Simulation summary

cubic zinc telluride, Te vacancy, total spin moment of 0 μB in the +2 charge state and 1 μB in the +1 charge state
functional: HSE06
remark: one charge is never the lowest (negative U); such values missed their lab check
reorganisation energy λ for q = +2, starting at the q = +1 equilibrium geometry: 0.97 eV
reorganisation energy λ for q = +1, starting at the q = +2 equilibrium geometry: 0.60 eV

ZrSi2 (zirconium disilicide) in #63, Ni replacing Zr, chemical potentials bounded by the elemental phases or spontaneous vacancy formation, competing compounds not considered
functional: r2SCAN
remark: not checked against measurements
solution energy of Ni under Zr-rich conditions, relative to bulk Ni: 2.48 eV
solution energy of Ni under Si-rich conditions, relative to bulk Ni: 0.89 eV

adsorbed CH on Al-terminated NiAl(100)
functional: optB88-vdW//rev-vdW-DF2
remark: the same calculation in rev-vdW-DF2 missed its lab check
formation energy with CH4(g) and H2(g) as reference states: 0.56 eV

the reaction CH2NH2* → CHNH2* + H* on Al-terminated D023-ZrAl3(110)
functional: rev-vdW-DF2
length of the breaking C-H bond in the transition state: 1.69 Å
transition-state imaginary-mode wavenumber with immobile slab atoms, sign dropped: 984 cm⁻¹
net adsorbate charge at the transition state from Bader analysis: -1.59 e
zero-point energy correction to the forward activation energy: -0.19 eV

a Si dangling bond (backed by three O) near the interface of SiO2 on Si(110), 4.3 Å into the amorphous SiO2 from interface 2, total charge 0, reaction: Si-H + H2O → Si-OH + H2
functional: r²SCAN+rVV10 + transition-state theory with a kT/h prefactor
remark: one path at one site in one model; may include a change elsewhere in the stack; not checked against measurements
log10(k_reverse [s⁻¹]) at 125 °C, incl. ZPE: -14.4
log10(k_reverse [s⁻¹]) at 400 °C, incl. ZPE: -3.0

the reaction Ta((CH3)3CN)(N(CH3)2)2(NH2)* → Ta((CH3)3CN)(N(CH3)2)2(NH)* + H* on N-terminated ε-TaN(10-11)
functional: RPBE//rev-vdW-DF2
remark: this method puts whole depositions too far uphill
reaction energy with each species adsorbed separately: -0.82 eV

added sulfur atom in amorphous WN, averaged over cells
functional: r2SCAN
remark: not checked against measurements; an unconverged hop may be higher; the glass itself settled at a site, which makes this unsure; a most stable site has a host atom moved to another place, and a lower one may have been missed; a learned potential made the glass
zero-point vibrational correction to Ea for diffusion: -0.01 eV

Al3Sc (scandium trialuminide) in #221, vacancy-mediated K diffusion, on the Al sublattice, in a pair with one Al vacancy
functional: r2SCAN
remark: not checked against measurements; activation energies built on it missed their lab check
activation energy for migration in three dimensions: 1.92 eV
highest saddle-point energy for solute jumps, relative to the most stable solute–vacancy pair: 1.92 eV

zircon-type hafnium silicate, Ti replacing Hf next to La replacing Hf, charge +1, spin 1, about C1 symmetry, nucleus: La with 8 O at 2.31 to 2.46 Å, part of the defect, 4.83 Å from the atom with the most spin
functional: r²SCAN on HSE06 geometries
integrated spin magnetization in the atom's Voronoi volume: 0.011 electrons

wurtzite GaN in P63mc, Ir on Ga's site, charge -1, spin 3/2, about C3v symmetry, nucleus: Ga with 4 N at 1.93 to 1.95 Å, 6.38 Å from the atom with the most spin, mean of 6 alike
functional: r²SCAN on HSE06 geometries
integrated spin magnetization in the atom's Voronoi volume: 0.001 electrons

amorphous ternary oxide containing gallium and zinc in a mole ratio of 1 to 2, random atom, free of defects
functional: LAK ΔSCF on r²SCAN geometries
remark: not checked against measurements; a learned potential made the glass
Zn 2p BE shift vs. the defect-free film's Zn mean (average of the 3 sites with 5 O as bonded neighbors): 0.08 eV

monolayer GaSe-type AlSe on a polar monolayer of α-In2Se3-type Ga2Se3, 1×1 on 1×1 cells, the polar layer strained to fit, the polar layer's dipole towards GaSe-type AlSe, which lies on its fourfold side
functional: rev-vdW-DF2 with spin-orbit coupling
remark: not checked against measurements
calculated VBM–CBM gap: 0.77 eV

MoO2Cl2* dissociation into MoO2Cl* and Cl* on Si-terminated Mo3Si(110) with 17.7 preadsorbed Mo atoms per nm², slab area 1.35 × 10⁻¹⁴ cm² per cell
functional: rev-vdW-DF2
length of the breaking Mo-Cl bond in the transition state: 3.08 Å
transition-state imaginary-mode wavenumber with immobile slab atoms, sign dropped: 64 cm⁻¹
net adsorbate charge at the transition state from Bader analysis: -2.26 e
zero-point energy correction to the forward activation energy: -0.01 eV

an O vacancy with 2 Al in place of 2 Hf beside it near the interface of amorphous HfO2 on amorphous In2O3, 2.0 Å into the amorphous HfO2 from interface 1
functional: HISS
remark: one site in one model; a metastable level in HSE06; the defect moves or rebonds away from this site; includes a wider rearrangement of the stack; involves a charge at which the stack's own anions bond to each other; the same calculation in HSE06 missed its lab check
+2/+1 CTL referenced to the VBM of amorphous In2O3: 2.26 eV

gaseous CFBrI, name: bromofluoroiodomethyl radical
functional: binary-encounter-Bethe (BEB) theory on Hartree-Fock orbitals with an ωB97M-V threshold
remark: this method missed its lab check
peak total electron-impact ionisation cross-section: 11.0 Å²

hydroxylated hexagonal La2O3(0001) surface at a coverage of 10.0 OH nm⁻², surface O atom (bonded to H and 2 La, and to Zr of the adsorbate; level with the adsorbate-free surface's top heavy atom; one of 2 alike) beside the adsorbed product of the step O-Zr(C5H5)(NMe2)2* + H2O → O-Zr(C5H5)(NMe2)(OH)* + HNMe2 (earlier: ZrCp(NMe2)3 binds at O-H and loses NMe2 as HNMe2), θ = 0.83 nm⁻²
functional: HSE06 ΔSCF on r²SCAN+rVV10 geometries
remark: its lab check passed, but had no case like this; one of several forms of this termination; the surface is metastable, as it has a lower form; the product may have lower forms; a little less sure, as it converged slowly
EB(O 1s) (adsorbate-free surface E_vac = 0, calibrated to one experimental line): 534.42 eV

Σ7(321)[-111] symmetric tilt GB of CsCl-type RuAl with Co replacing Ru, number of solute atoms per unit GB area = 1.0 nm⁻²
functional: RPBE
remark: not checked against measurements
energy of segregation from the same kind of site in bulk RuAl to the most stable site (negative if bound): -0.30 eV

non-crystalline SiO2 bearing 4.1 surface OH groups per nm², reaction O-H* + MgCp2 → O-Mg(C5H5)* + CpH (first ligand exchange), simulation box cross-sectional area: 1.45 nm2
functional: RPBE//r²SCAN+rVV10
remark: r2SCAN+rVV10 missed its lab check on barriers; a higher saddle may lie on the way; one patch of a glass that a learned potential made; the reference surface relaxed to a lower form
intrinsic activation energy (adsorbed state to transition state): 0.09 eV
transition state energy ETS referenced to the non-interacting reactants: 0.36 eV
backward activation energy from the adsorbed product complex: 0.68 eV
overall energy barrier including desorption (largest rise from any state to a subsequent one): 0.36 eV

bare GaAs(110), etch step *AsH2 + *AsH → *As + AsH3(g) (AsH3 forming from AsH2 and a neighbouring AsH; once the site has reacted with 3 HBr), 1.35 nm² cell
functional: HSE06-D3(BJ)//r²SCAN+rVV10
remark: its k-points omit Γ, so the gap may be too wide
calculated thin-slab energy gap at the reaction saddle point, taking surface states into account: 2.07 eV

amorphous mixed oxide of indium, gallium and zinc in the atomic proportions 1:1:4, O atom (bonded to 2 In, 1 Ga and 1 Zn; 2.92 Å from the defect) at an O vacancy (charge 0; the missing O was bonded to 2 In and 2 Zn; nearest metals In at 1.5 Å, Zn at 1.8 Å, Zn at 2.2 Å, Ga at 3.0 Å and In at 3.1 Å)
functional: r2SCAN
remark: not checked against measurements; a learned potential made the glass; with the core hole its sign may differ
initial-state O 1s core-level binding energy shift relative to the O average in the defect-free film: 0.24 eV
initial-state O 1s core-level shift (CLS) from the same atom's binding energy in the pristine structure: 0.23 eV

initially bare amorphous HfO2, then modified (added HCl: 5.0 per nm²), recoil ejection of HfCl3 from the surface, kick along the outward normal to the group HfCl3 as a whole with ligands that it shared with its neighbours, which has 3 Hf-O and 2 Cl-Hf bonds to the surface and whose Hf lies 2.27 Å below the highest atom, 1.19 nm² cell at 0 K
functional: r2SCAN
remark: a learned potential made the glass
mean Bader charge on the bonded O neighbors before the kick: -1.31 e

V_O–2F complex near the interface of a-Al2O3 on a-InGaZnO4, 1.5 Å from interface 1 on the amorphous InGaZnO4 side
functional: r2SCAN
remark: one site in one model; a nearby site is lower; a lower state of another sort isn't counted; a lower structure may be missing; not checked against measurements
energy gained by binding 2 separate interstitial F atoms from 6.3 Å into a-InGaZnO4 (positive if bound), EF at the top of the a-InGaZnO4 valence band: 2.23 eV

adsorbate-free W(110), surface W atom (bonded to 10 W, and to As of the adsorbate; 0.1 Å above the adsorbate-free surface's top heavy atom) beside intact adsorbed AsH3, θ = 0.88 nm⁻²
functional: r²SCAN ΔSCF on r²SCAN+rVV10 geometries
remark: its lab check passed, but had no case like this; at best metastable, as a reacted form is lower
binding energy of the W 4f7/2 photoemission line (zero at the Fermi level, calibrated using one measured line): 31.05 eV
ΔBE(W 4f7/2) vs. the substrate peak: -0.34 eV
W 4f7/2 CLS in the initial-state approximation, relative to the substrate peak: -0.21 eV
relaxation contribution to the W 4f7/2 chemical shift with respect to the substrate peak: -0.13 eV

reaction MoCp2* → Mo(Cp)* + (Cp)* on Mo/Si-terminated tetragonal MoSi2(110)
functional: rev-vdW-DF2
length of the breaking Mo-C bond in the transition state: 3.08 Å
transition-state imaginary-mode wavenumber with immobile slab atoms, sign dropped: 47 cm⁻¹
net adsorbate charge at the transition state from Bader analysis: -0.35 e
zero-point energy correction to the forward activation energy: -0.02 eV